Calculations on the gas-phase reaction CH3CH(CH3)CH2CH(CH3)CH3 → CH3CH(CH3)CH2CHCH3 + CH3 with r2SCAN+rVV10//PBE0-D3(BJ) (remark: not checked against measurements) yield a ΔH_rxn at 298 K of 326.4 kJ mol⁻¹.
Calculations on the gas-phase oxidative addition Ru(Me-amd)2(CO) + H2O → RuH(Me-amd)2(OH)(CO) (Me-amd: N,N'-dimethylacetamidinate) with ωB97M-V//ωB97X-D3(BJ) (remark: this method missed its lab check on transition metals' reaction enthalpies) yield a heat of reaction ΔH at 298 K of 37.3 kJ mol⁻¹, a Gibbs free energy of reaction at 100 °C and 1 bar of 102.3 kJ mol⁻¹, a Gibbs free energy of reaction at 200 °C and 1 bar of 118.4 kJ mol⁻¹, a Gibbs free energy of reaction at 300 °C and 1 bar of 134.1 kJ mol⁻¹ and a Gibbs free energy of reaction at 400 °C and 1 bar of 149.3 kJ mol⁻¹.
Calculations on the gas-phase reaction Ir(MeCp)(chd) → IrH(chd) + cyclo[C(CH2)CHCHCHCH] (chd: 1,3-cyclohexadiene) with optB88-vdW//PBE0-D3(BJ) (remark: not checked against measurements) yield a ΔH_rxn at 298 K of 318.6 kJ mol⁻¹.
Calculations on the gas-phase reaction GeH3Br → GeH2 + HBr with ωB97M(2)//PBE0-D3(BJ) (remark: not checked against measurements) yield a heat of reaction at 298 K (ΔH, negative if exothermic) of 226.5 kJ mol⁻¹.
Calculations on the gas-phase reaction InH2(nPr) → InH + C3H8 with r2SCAN-D4//PBE0-D3(BJ) (remark: not checked against measurements) yield a heat of reaction at 298 K (ΔH, negative if exothermic) of -19.4 kJ mol⁻¹.
Calculations on the gas-phase reaction ZrI4 → ZrI3 + I with ωB97M-V//PBE0-D3(BJ) (remark: not checked against measurements) yield a ΔH_rxn at 298 K of 305.9 kJ mol⁻¹.
Calculations on the gas-phase reaction GeMe3(iBu) → GeHMe3 + Me2C=CH2 with r2SCAN-D4//PBE0-D3(BJ) (remark: not checked against measurements) yield a heat of reaction at 298 K (ΔH, negative if exothermic) of 93.1 kJ mol⁻¹.
With r2SCAN-D4//ωB97X-D3(BJ), we obtain for the gas-phase reaction MoOCl4 + SiF(OSiH3)3 → Mo(OSi(OSiH3)3)Cl4F (second reactant: a molecular model of a fluoride; surface modeled: silica) (remark: not checked against measurements) a heat of reaction ΔH at 298 K of 29.8 kJ mol⁻¹.
With CCSD(T)//PBE0-D3(BJ), we obtain for the gas-phase reaction HfEt4 + HF → HfEt3F + C2H6 a heat of reaction at 298 K (ΔH, negative if exothermic) of -251.0 kJ mol⁻¹.
With ωB97M-V//PBE0-D3(BJ), we obtain for the gas-phase reaction Al(CH3)F2 → Al(CH3)F + F (remark: not checked against measurements) a ΔH_rxn at 298 K of 662.8 kJ mol⁻¹.
Calculations on the gas-phase reaction Hf(MeCp)2(CH3)2 + B(OH)(OSiH3)2 → Hf(OB(OSiH3)2)(MeCp)2(CH3) + CH4 (second reactant: a molecular model of boron's hydroxyl; surface modeled: silica) with ωB97M-V//ωB97X-D3(BJ) (remark: not checked against measurements) yield a heat of reaction ΔH at 298 K of -195.7 kJ mol⁻¹, a Gibbs free energy of reaction at 100 °C and 1 bar of -176.5 kJ mol⁻¹, a Gibbs free energy of reaction at 200 °C and 1 bar of -170.1 kJ mol⁻¹, a Gibbs free energy of reaction at 300 °C and 1 bar of -163.4 kJ mol⁻¹ and a Gibbs free energy of reaction at 400 °C and 1 bar of -156.3 kJ mol⁻¹.
Calculations on the gas-phase reaction HCl + SiF(OSiH3)3 → HF + SiCl(OSiH3)3 (second reactant: a molecular model of a fluoride; surface modeled: silica) with ωB97M-V//ωB97X-D3(BJ) (remark: not checked against measurements) yield a heat of reaction ΔH at 298 K of 52.6 kJ mol⁻¹, a Gibbs free energy of reaction at 100 °C and 1 bar of 47.0 kJ mol⁻¹, a Gibbs free energy of reaction at 200 °C and 1 bar of 45.9 kJ mol⁻¹, a Gibbs free energy of reaction at 300 °C and 1 bar of 44.9 kJ mol⁻¹ and a Gibbs free energy of reaction at 400 °C and 1 bar of 44.0 kJ mol⁻¹.
Calculations on the gas-phase reaction RhH(CO)4 → RhH(CO)3 + CO with CCSD(T)//PBE0-D3(BJ) (remark: not checked against measurements) yield a ΔH_rxn at 298 K of 74.2 kJ mol⁻¹.
Calculations on the gas-phase reaction Te(NEt2)2 + NH3 → Te(NH2)(NEt2) + HNEt2 with CCSD(T)//PBE0-D3(BJ) (remark: not checked against measurements) yield a heat of reaction at 298 K (ΔH, negative if exothermic) of 12.4 kJ mol⁻¹.
With PBE0-D3(BJ)//ωB97X-D3(BJ), we obtain for the gas-phase ligand exchange Ir(Me-amd)(CO)2 + BH3 → IrH(CO)2 + BH2N(C(CH3)(NCH3))(CH3) (Me-amd: N,N'-dimethylacetamidinate) (remark: not checked against measurements) a heat of reaction ΔH at 298 K of 19.6 kJ mol⁻¹.
With PW6B95-D3(BJ)//ωB97X-D3(BJ), we obtain for the gas-phase protolysis Mo(CH2CHCH2)Cp(CO)2 + HI → Mo(CH2CHCH2)I(CO)2 + CpH (remark: the same calculation in ωB97M-V missed its lab check on transition metals' reaction enthalpies) a heat of reaction ΔH at 298 K of 102.7 kJ mol⁻¹.
Calculations on the gas-phase reaction CF2CO → CF2 + CO with ωB97M(2)//PBE0-D3(BJ) (remark: not checked against measurements) yield a ΔH_rxn at 298 K of -0.4 kJ mol⁻¹.
With ωB97M-V//ωB97X-D3(BJ), we obtain for the gas-phase insertion SiHCl3 + SiCl2 → SiHCl2SiCl3 a heat of reaction ΔH at 298 K of -121.7 kJ mol⁻¹, a Gibbs free energy of reaction at 100 °C and 1 bar of -59.7 kJ mol⁻¹, a Gibbs free energy of reaction at 200 °C and 1 bar of -42.1 kJ mol⁻¹, a Gibbs free energy of reaction at 300 °C and 1 bar of -24.5 kJ mol⁻¹ and a Gibbs free energy of reaction at 400 °C and 1 bar of -6.9 kJ mol⁻¹.
With PBE0-D3(BJ)//ωB97X-D3(BJ), we obtain for the vapor-phase ligand metathesis of HfCl4 with AlH(CH3)2 giving HfHCl3 and Al(CH3)2Cl (remark: not checked against measurements) a heat of reaction ΔH at 298 K of 27.0 kJ mol⁻¹.
With ωB97M-V//ωB97X-D3(BJ), we obtain for the gas-phase reaction BCl3 + H2O2 → BCl2OOH + HCl a heat of reaction ΔH at 298 K of -49.2 kJ mol⁻¹, a Gibbs free energy of reaction at 100 °C and 1 bar of -46.8 kJ mol⁻¹, a Gibbs free energy of reaction at 200 °C and 1 bar of -46.3 kJ mol⁻¹, a Gibbs free energy of reaction at 300 °C and 1 bar of -45.9 kJ mol⁻¹ and a Gibbs free energy of reaction at 400 °C and 1 bar of -45.6 kJ mol⁻¹.
Calculations on the gas-phase reaction WF6 + SiH(NH2)3 → WHF5 + SiF(NH2)3 (second reactant: a molecular model of a hydride on nitride; surface modeled: silicon nitride) with r2SCAN-D4//ωB97X-D3(BJ) (remark: not checked against measurements) yield a heat of reaction ΔH at 298 K of 16.2 kJ mol⁻¹.
With PBE0-D3(BJ), we obtain for the gas-phase reaction vtms → Si(CH3)2(CHCH2) + CH3 (vtms: vinyltrimethylsilane, SiC5H12) a ΔH_rxn at 298 K of 362.9 kJ mol⁻¹ and a reaction entropy at 298 K and 1 bar of 171 J/(mol K).
Calculations on the vapor-phase ligand metathesis of IrCl(CO)3 with AlH3 giving IrH(CO)3 and AlH2Cl with r2SCAN-D4//ωB97X-D3(BJ) (remark: not checked against measurements) yield a heat of reaction ΔH at 298 K of -98.3 kJ mol⁻¹.
With rev-vdW-DF2//PBE0-D3(BJ), we obtain for the gas-phase reaction Co(acac)2 → Co(acac) + acac (acac: acetylacetonate) (remark: not checked against measurements) a ΔH_rxn at 298 K of 390.7 kJ mol⁻¹.
With CCSD(T)//ωB97X-D3(BJ), we obtain for the insertion channel of the gas-phase SiCl2 + TiCl4 reaction leading to Ti(SiCl3)Cl3 (remark: the same calculation in ωB97M-V missed its lab check on transition metals' reaction enthalpies) a heat of reaction ΔH at 298 K of -76.0 kJ mol⁻¹.
With r2SCAN+rVV10//PBE0-D3(BJ), we obtain for the gas-phase reaction C6H6 → cyclo[CCCHCHCHCH] + H2 (remark: not checked against measurements) a ΔH_rxn at 298 K of 392.6 kJ mol⁻¹.
With ωB97M-V//ωB97X-D3(BJ), we obtain for the gas-phase abstraction Ir(acac)(CO)2 + Cl → Ir(CH3C(O)CHC(CH2)O)(CO)2 + HCl (acac: acetylacetonate) (remark: this method missed its lab check on transition metals' reaction enthalpies) a heat of reaction ΔH at 298 K of -36.2 kJ mol⁻¹, a Gibbs free energy of reaction at 100 °C and 1 bar of -45.4 kJ mol⁻¹, a Gibbs free energy of reaction at 200 °C and 1 bar of -48.3 kJ mol⁻¹, a Gibbs free energy of reaction at 300 °C and 1 bar of -51.3 kJ mol⁻¹ and a Gibbs free energy of reaction at 400 °C and 1 bar of -54.4 kJ mol⁻¹.
Calculations on the gas-phase reaction Ir(allyl)(cod) + H2 → IrH(cod) + propene (cod: 1,5-cyclooctadiene) with ωB97M-V//PBE0-D3(BJ) (remark: not checked against measurements) yield a heat of reaction at 298 K (ΔH, negative if exothermic) of 117.8 kJ mol⁻¹, a reaction free energy at 298 K and 1 bar of 96 kJ mol⁻¹, a reaction free energy at 500 K and 1 bar of 81 kJ mol⁻¹ and a reaction free energy at 700 K and 1 bar of 68 kJ mol⁻¹.
With PBE0-D3(BJ), we obtain for the gas-phase reaction Mg(OiPr)2 + H2O → Mg(OH)(OiPr) + iPrOH (remark: not checked against measurements) a heat of reaction at 298 K (ΔH, negative if exothermic) of 2.3 kJ mol⁻¹ and a reaction entropy at 298 K and 1 bar of 34 J/(mol K).
With CCSD(T)//PBE0-D3(BJ), we obtain for the gas-phase reaction SeMe2 + H2O → SeMe(OH) + CH4 (remark: not checked against measurements) a heat of reaction at 298 K (ΔH, negative if exothermic) of 54.2 kJ mol⁻¹.
Calculations on the vapor-phase conversion of Ru(CO)4 into RuH2(CO)4 via H2 oxidative addition with PW6B95-D3(BJ)//ωB97X-D3(BJ) (remark: the same calculation in ωB97M-V missed its lab check on transition metals' reaction enthalpies) yield a heat of reaction ΔH at 298 K of -93.6 kJ mol⁻¹.
Calculations on the vapor-phase conversion of Ru(CO)3 into RuH(SiH3)(CO)3 via SiH4 oxidative addition with r2SCAN-D4//ωB97X-D3(BJ) (remark: the same calculation in ωB97M-V missed its lab check on transition metals' reaction enthalpies) yield a heat of reaction ΔH at 298 K of -161.0 kJ mol⁻¹.